Computed values

β-Ga<sub>2</sub>O<sub>3</sub> (#12), C–H complex (C<sub>O</sub>–H<sub>i</sub>), charge +1, at a 3-fold site of O, C1 symmetry, local vibrational mode: the highest of 4, mainly a stretch of O-H | r2SCAN | kinetic energy distribution (KED) fraction for the H atom in the defect: 0.92 | modal KE fraction (O neighbour, 1.04 Å from defect H): 0.07
wurtzite Al<sub>0.75</sub>Sc<sub>0.25</sub>N with substitutional Ca on 18.8% of cations, charge-compensated by N vacancies on 6.25% of the N sublattice, cell and ions relaxed to zero stress, one Al<sub>27</sub>Sc<sub>12</sub>Ca<sub>9</sub>N<sub>45</sub> SQS cell, single ferroelectric domain | r²SCAN+rVV10 | e33^clamped-ion: -0.03 C/m2 | internal-strain part of the piezoelectric stress constant e33: 2.79 C/m2 | clamped-ion elastic stiffness constant c33: 313 GPa
Si–N bond cleavage in the silicon nitride cluster model Si(OH)<sub>3</sub>-NHSiH<sub>3</sub> by F⁻ with NH<sub>4</sub>⁺ in aqueous solution, reactants plus 3 explicit H2O, preformed etchant complex conc. 1 M, associative mechanism | ωB97M-V/SMD//B3LYP-D4 (remark: this method missed its lab check) | electronic energy change from the isolated reactants to the product complex: -68.1 kJ/mol
methylated amorphous SiO2 (a model of SiOCH), with 2.8 Si-CH3 and 1.4 OH per nm², reaction CH3O3S* + H2 → MeSO3H + H* at a full inhibitor layer of methanesulfonic acid (bound by MeSO3H + OH* → CH3SO3* + H2O; 0.7 per nm²), 1.45 nm² cell, gas at 10 Pa | transition-state theory on r²SCAN+rVV10 (remark: this method missed its lab check on layers' densities and losses; one patch of a glass that a learned potential made; the slab may have a lower form) | log10(k<sub>des</sub>/s⁻¹) of the gaseous product at 250 °C: 12.2 | lg of the reactive collision probability at the surface at 250 °C: -20.8